PET-OMat-S (machine-learned potential) gives monoclinic SrNiPtGe [P2/c] (SL with (m, n) = (2, 2)) an average volume per atom of 21.2 Å3/atom.